Computed values

Task: estimate the r2SCAN+U result for VPO4·H2O (C2/c).
Answer: ΔHf -2.11 eV atom⁻¹

Task: estimate the r2SCAN+rVV10 result for Rh2Se2BrCl (Cm, monoclinic).
Answer: ΔHf -0.65 eV atom⁻¹

Q: What does DFT (r2SCAN) give for Ga2CuIr2NiTi2 (P-4m2, tetragonal)?
A: The ΔHf is -0.63 eV atom⁻¹.

Q: What does DFT (r2SCAN) give for CoCaB14 (Imma, orthorhombic)?
A: The ΔHf is -0.17 eV atom⁻¹.

Q: What does DFT (r2SCAN) give for MgZr4Zn3 (P4/mmm)?
A: The ΔHf is -0.20 eV atom⁻¹.

Task: estimate the r2SCAN+rVV10 result for PdTl2I2Cl2 (Pmm2, orthorhombic).
Answer: ΔHf -0.75 eV atom⁻¹

Q: What does DFT (r2SCAN) give for Ni4HfSi2 (P4_2/mnm, tetragonal)?
A: The ΔHf is -0.64 eV atom⁻¹.

Q: What does DFT (r2SCAN) give for Al3CuZr12 (P4/mmm, tetragonal)?
A: The ΔHf is -0.22 eV atom⁻¹.

Q: What does DFT (r2SCAN) give for Ru2FeTa3 (Cmmm, orthorhombic)?
A: The ΔHf is -0.30 eV atom⁻¹.

Q: What does DFT (r2SCAN) give for Au2LaCa (Fm-3m, cubic)?
A: The ΔHf is -0.87 eV atom⁻¹.

Q: What does DFT (r2SCAN) give for Ir2EuSr7O12 (R32, rhombohedral)?
A: The ΔHf is -2.55 eV atom⁻¹.

Task: estimate the r2SCAN+rVV10 result for Tm3SmRb4Se8 (R-3m, rhombohedral).
Answer: ΔHf -2.03 eV atom⁻¹

Task: estimate the DFT (r2SCAN) result for U2PaLi3Se6 (C2/m, monoclinic).
Answer: ΔHf -1.55 eV atom⁻¹

Task: estimate the DFT (r2SCAN) result for Pd2PtAu6 (C2/m).
Answer: ΔHf -0.02 eV atom⁻¹

Task: estimate the r2SCAN+rVV10 result for AlInTe3 (P2_1/c, monoclinic).
Answer: ΔHf -0.44 eV atom⁻¹

Task: estimate the DFT (r2SCAN) result for ScLaSrO4 (I4mm, tetragonal).
Answer: ΔHf -3.55 eV atom⁻¹

Task: estimate the DFT (r2SCAN) result for WCeNa2N4 (Pmn2_1, orthorhombic).
Answer: ΔHf -0.89 eV atom⁻¹

Task: estimate the DFT (r2SCAN) result for Sn2Nb3Ti3 (R32, rhombohedral).
Answer: ΔHf -0.28 eV atom⁻¹

Q: What does r2SCAN+U give for Rb(UO2)2(C2O4)2(OH)·2H2O (P21/m)?
A: The ΔHf is -1.86 eV atom⁻¹.

Q: What does r2SCAN+rVV10 give for Np2PaRb2Se6 (C2/m, monoclinic)?
A: The ΔHf is -1.75 eV atom⁻¹.

Q: What does r2SCAN+rVV10 give for BaAg8Te6 (R-3)?
A: The ΔHf is -0.27 eV atom⁻¹.

Task: estimate the r2SCAN+rVV10 result for NaBiMgSe3 (P21/m).
Answer: ΔHf -1.04 eV atom⁻¹

Q: What does DFT (r2SCAN) give for GaIr3 (Imm2, orthorhombic)?
A: The ΔHf is -0.15 eV atom⁻¹.

Q: What does r2SCAN+rVV10 give for KH2F4 (P-1, triclinic)?
A: The ΔHf is -1.88 eV atom⁻¹.